[transition-state theory on optB88-vdW//r2SCAN+rVV10] amorphous Al2O3 with 7.2 OH per nm², reaction O-H* + Si3H8 → O-SiH(SiH3)2* + H2, 1.11 nm² cell, gas at 10 Pa (remark: r2SCAN+rVV10 missed its lab check on sticking probabilities; a higher saddle may lie on the way; includes a surface proton's move; one patch of a glass that a learned potential made; other bonds change too; the slab has a lower form): Arrhenius Ea of the reaction from the adsorbed state at 250 °C = 0.94 eV, decadic logarithm of the rate coefficient in s⁻¹ for reaction out of the adsorbed state at 250 °C = 2.3
[a mean-field microkinetic model on RPBE//rev-vdW-DF2 (worse than guessing on published processes)] two-step thermal ALD of Rh on Rh(111), with a [RhCl(PF3)2]2 dose followed by a N2O dose, doses: 10 Pa for 2 s then 100 Pa for 10 s, with 5 s purges (remark: this model missed its lab check; unlimited, CVD-like growth from an endless supply of gas): net Rh growth per cycle at 400 °C = 0.19 atoms/nm²
[r2SCAN] Σ5 (310)[001] symmetric tilt grain boundary in rock-salt TaC: minimum C-C internuclear distance = 3.05 Å, minimum C-Ta internuclear distance = 2.06 Å, minimum Ta-Ta internuclear distance = 3.05 Å
[B3LYP-D4/C-PCM with no outer waters] aqueous [Ni(C3H4N2)(H2O)5]²⁺, octahedral, triplet, ligand bound by 1 ring N, protonated at ring N; ligand, in any protonation state: imidazole: highest harmonic frequency = 3826 cm^-1
[PBE0-D3(BJ)/SMD//B3LYP-D4] Si–Ge bond-breaking reaction in the etching of SiGe by aqueous HF2⁻ with NH4⁺, modeled by the SiH2(GeH3)-GeH3 cluster, explicit solvation by 3 extra waters, 1 molar etchant in preassociated form, associative channel (remark: this method missed its lab check; no saddle was found, so a constrained structure stands in for it): ΔG(25 °C) for separated reactants → TS3 (H transfer accompanying Si–F formation) = 94.0 kJ mol⁻¹
[transition-state theory on ωB97M-V//r2SCAN+rVV10] amorphous SiO2 with 4.1 OH per nm², reaction O-H* + MoO2Cl2 → O-MoO2Cl* + HCl at a full inhibitor layer of methanesulfonic acid (bound by MeSO3H + OH* → CH3SO3* + H2O; 3.4 per nm²), less one molecule per cell,, 1.45 nm² cell, gas at 10 Pa (remark: not checked against measurements; one patch of a glass that a learned potential made; the slab has a lower form; with estimated vibrations): log10 of the net turnover frequency in s⁻¹ at 250 °C, neglecting competing reactions = -2.7, log10 of the net turnover frequency in s⁻¹ at 400 °C, neglecting competing reactions = -2.4, log10 of the net turnover frequency in s⁻¹ at 550 °C, neglecting competing reactions = -2.1
[r2SCAN-D4//PBE0-D3(BJ)] the gas-phase reaction Sc(OtBu)3 → Sc(OtBu)2 + OtBu (remark: not checked against measurements): BDE at 298 K = 458.7 kJ mol⁻¹
[ωB97X-D3(BJ)] gaseous c-C4H8⁺, doublet, cation of: cyclobutane: lowest net charge of one CH2 group from Hirshfeld population analysis = 0.22 e, highest Hirshfeld charge on any CH2 group = 0.28 e, lowest net spin Nα − Nβ on one CH2 group (Hirshfeld partitioning) = 0.22, highest Hirshfeld spin density on any one CH2 group = 0.28
[rev-vdW-DF2//r2SCAN+rVV10] WF6/H:4H-SiC(0001), with each top-layer Si bonded to a single H, molecular adsorption, coverage 1.02 nm⁻² (remark: not checked against measurements): energy of adsorption, negative when adsorption is favorable = -0.18 eV
[transition-state theory on r2SCAN+rVV10] Mo(110) with 0.9 Cl per nm² on its terrace, etch step *Mo + *Cl → MoCl(g) (the Mo is an adatom, and takes Cl from the terrace), 1.12 nm² cell (remark: not checked against measurements; a higher saddle may lie on the way; the products lie above the transition state): log10 of the first-order rate constant k (s⁻¹) for crossing the barrier at 25 °C = 2.5, log10 of the first-order rate constant k (s⁻¹) for crossing the barrier at 250 °C = 7.0, log10 of the first-order rate constant k (s⁻¹) for crossing the barrier at 600 °C = 9.3
[rev-vdW-DF2] *AlClF2 → *AlClF + *F on the Al/Co-terminated CoAl(110) facet (remark: this method puts whole depositions too far uphill): ΔE_rxn (species adsorbed separately) = 0.63 eV
[r2SCAN + harmonic transition-state theory on rescaled RPBE geometries and vibrations] Ni (space group Fm-3m), N migration by the interstitial mechanism, ferromagnetic, under 1 bar of N2, as if the solution stayed dilute and no compound formed (remark: the same calculation in RPBE missed its lab check on diffusivities; this functional tends to overestimate metals' moments): common logarithm of the permeability coefficient in atoms per metre per second at 100 °C = -15.0, common logarithm of the permeability coefficient in atoms per metre per second at 400 °C = -0.2, common logarithm of the permeability coefficient in atoms per metre per second at 800 °C = 6.7
[B2GP-PLYP-D3(BJ)//ωB97X-D3(BJ)] gas-phase dissociative electron attachment e⁻ + GeCl3(NEtMe) → GeCl3 + NEtMe⁻ (remark: not checked against measurements): thermochemical threshold Eth(0 K) = 2.57 eV
[r2SCAN+rVV10] AlMe2(OiPr) adsorbed on bare Cu(111), molecular adsorption, coverage 0.67 nm⁻²: distortion energy of the surface on adsorption = 0.08 eV, E_def(adsorbate) = 0.80 eV, adsorbate-slab interaction energy, excluding deformation energies = -2.44 eV, nonlocal vdW term of the adsorption energy = -0.65 eV
[PBE0-D3(BJ)/SMD//B3LYP-D4 with no outer waters] aqueous conversion of [WO3(H3SiO4)]⁻ (tetrahedral, singlet, ligand bound by 1 O, protonated at O ×3) to [WO2(H3SiO4)(OH)2(H2O)]⁻ (octahedral, singlet, ligand bound by 1 O, protonated at O ×3), balanced by liquid water; ligand, in any protonation state: silicate (remark: not checked against measurements): ΔG° at 25 °C = 30.8 kJ mol⁻¹
[r2SCAN ΔSCF on r2SCAN+rVV10 geometries] bare, unpassivated (100) TiN, surface Ti atom (bonded to 5 N, and to N of the adsorbate; 0.1 Å below the adsorbate-free surface's top heavy atom; one of 2 alike) beside the adsorbed product of the step Hf(NEtMe)4 → Hf(NEtMe)3* + NEtMe*, adsorbate coverage of 0.86 per nm² (remark: its lab check passed, but had no case like this; the product may have lower forms): Ti 2p3/2 core-level shift with respect to the substrate line = -0.10 eV, Ti 2p3/2 CLS in the initial-state approximation, relative to the substrate peak = -0.09 eV, Ti 2p3/2 XPS shift due to final-state effects, measured from the substrate's own peak = -0.01 eV
[r2SCAN-D4//ωB97X-D3(BJ)] the gas-phase ion-pair formation e⁻ + HfI(NMe2) → HfI⁺ + NMe2⁻ + e⁻ (remark: not checked against measurements): thermochemical threshold Eth(0 K) = 10.39 eV
[r2SCAN] zinc-blende indium monophosphide (space group #216), point defect S_{P}, charge state +1: S–In distance to the 4 nearest In neighbors = 2.67 Å, S–In stretching force constant for the 4 nearest In neighbors = 2.5 eV/Å²
[LDA on r2SCAN+rVV10 geometries] substrate-free HfO2 film 6 cation layers thick, cut parallel to the (-111) plane of the monoclinic P21/c crystal, bare, doped with 1 Nb for Hf and 1 N for O per 44 Å² cell, dopants in the middle layers (remark: not checked against measurements): solution energy (taking up monoclinic NbON and giving off monoclinic HfO2) = 0.599 eV per Nb, magnitude of the change in the vacuum-level step ΔE_vac due to doping = 0.04 eV
[ωB97M-V//r2SCAN+rVV10] amorphous TiO2 with 4.1 OH per nm², reaction O-H* + Ru(tmm)(CO)3 → O-Ru(CO)3(tmm·H)* (Ru(tmm)(CO)3 = tricarbonyl(trimethylenemethane)ruthenium) at a full inhibitor layer of butanethiol (bound by BuSH + OH* → C4H9S* + H2O; 2.7 per nm²), less one molecule per cell,, 1.46 nm² cell (remark: not checked against measurements; one patch of a glass that a learned potential made): apparent barrier (transition state vs. separated reactants) = 0.45 eV, activation barrier relative to the adsorbed state = 1.13 eV, ΔE, separated reactants → adsorbed products = -1.08 eV
[r2SCAN+rVV10] amorphous Si3N4 with 4.3 NH2 and 4.3 NH per nm², reaction C5H9O2* + H2O → tBuCOOH + OH* at a full inhibitor layer of pivalic acid (bound by tBuCOOH + NH2* → C5H9O2* + NH3; 3.4 per nm²), 1.16 nm² cell (remark: one patch of a glass that a learned potential made; the slab has a lower form): transition-state Bader charge of the reacting Si atom = 3.21 e, transition-state Bader charge of the reacting H atom = 0.65 e
[r2SCAN+rVV10] Er-doped wurtzite AlN with Er on 33.3% of cation sites, zero stress, one Al32Er16N48 special quasirandom structure (SQS): calculated density = 5.881 g cm⁻³, effective polar phonon frequency perpendicular to the c axis = 558 cm^-1, ω_eff,∥ of the polar phonons (∥ c) = 462 cm^-1
[rev-vdW-DF2] reaction Ni(tmeda)Cl2* + Al(N(CH3)2)2* → Ni(tmeda)Cl* + Al(N(CH3)2)2Cl* on Al/Ni-terminated NiAl(110), tmeda: tetramethylethylenediamine (remark: this method puts whole depositions too far uphill): ΔE_rxn (species adsorbed separately) = -1.71 eV
[RPBE on r2SCAN+rVV10 geometries] a shorted capacitor of polar (Pca21) HfO2 (001) between Al(111) electrodes, 8 cation planes thick, fcc Al strained to fit the film, abrupt single-domain model, polarization counted from cubic fluorite (remark: the same calculation in HSE06 missed its lab check; the electrode is strained by up to 7.3%): EC − EF at the interface that the polarisation points away from = 1.66 eV, electron SBH at the interface on the head side of the polarization vector = 1.70 eV, p-type Schottky barrier with polarisation pointing away from the interface = 2.89 eV, EF − EV at the interface that the polarisation points towards = 2.85 eV
[TASK] vacant O site near the boundary between non-crystalline SiO2 and non-crystalline InGaZnO4 (model 2), distance to interface 2 = 0.5 Å, in a-InGaZnO4, nearest neighbors 2 × In, 1 × Si (remark: one site in one model; one charge is only metastable; the defect moves or rebonds away from this site; not converged with the cell's size; a lower structure may be missing; the same calculation in HSE06 missed its lab check): trap energy ET − EV for the +2/+1 transition, with respect to the a-InGaZnO4 valence band = 3.73 eV
[PBE0-D3(BJ)] gaseous Sb(OMe)3: shortest Sb-O distance, centre to ligand = 1.935 Å, maximum Sb-O distance between the central atom and its ligands = 1.960 Å, q(Sb) of the central atom, IAO = 1.46 e, q(Sb) of the central atom from Bader analysis = 1.92 e
[HSE06 on r2SCAN geometries] amorphous Ga-Zn-O with Ga:Zn = 5:1, Zn atom (neighbours O at 1.89, 1.91 and 1.93 Å; nearest metal Ga at 2.97 Å; 2.3 Å from the defect) at an O vacancy (charge +1; the missing O was bonded to 1 Ga and 2 Zn; nearest metals Ga at 1.9 Å, Zn at 2.3 Å, Zn at 2.5 Å, Ga at 3.3 Å and Ga at 3.5 Å) (remark: a learned potential made the glass; this form is never the stable one in HSE06): site-projected s spin magnetisation (PAW sphere) = 0.006 electrons, p spin population ρp inside the atom's PAW sphere = 0.010 electrons, d spin density integrated over the atom's PAW sphere = 0.005 electrons
[ωB97M-V//ωB97X-D3(BJ)] intermediate complex on the reactant side of the transition state for the gas-phase insertion NbCl5 + SiCl2 → Nb(SiCl3)Cl4, calculated as a singlet (remark: not checked against measurements): ΔH_298 with respect to the isolated reactants = -45.1 kJ mol⁻¹
[ωB97M(2)//PBE0-D3(BJ)] gas-phase reaction Mo(NMe2)6 → MoH(NMe2)5 + MeN=CH2 (remark: not checked against measurements): ΔrH(298 K) = 182.8 kJ mol⁻¹
[PBEsol] BaTiO3 perovskite with 1 Ti on Ba sites and 1 barium vacancy per 8 f.u., lowest-energy ordering sampled, stress-free Pm structure, pseudocubic axes labeled so that a ≤ b ≤ c (remark: the same calculation in PBEsol on the r2SCAN+rVV10 structure missed its lab check): ε∞ along a = 5.72, ε^∞_bb = 5.74, high-frequency dielectric constant along c = 4.97
[r2SCAN on r2SCAN+rVV10 geometries] unsupported (101) nanosheet comprising 6 cationic layers of t-ZrO2 (P42/nmc), indexed on a 3.6 × 3.6 × 5.2 Å cell, bare, doped with 1 Ti for Zr per 45 Å² cell, dopants in the outermost cation layer (remark: the same calculation in r2SCAN+rVV10 missed its lab check): segregation energy ΔE_seg with respect to the slab's middle layers (negative values favour segregation) = -0.061 eV per Ti
[TASK] N on O's site with added H near the interface of amorphous Al2O3 on amorphous InGaZnO4, 2.5 Å into the amorphous InGaZnO4 from interface 1 (remark: one site in one model; a metastable level in HSE06; the glass itself may hold the carrier; the passivant doesn't stay bonded at the defect; includes a wider rearrangement of the stack; its depth differs with its charge; the same calculation in HSE06 missed its lab check): trap energy ET − EV for the +4/+3 transition, with respect to the a-InGaZnO4 valence band = 1.62 eV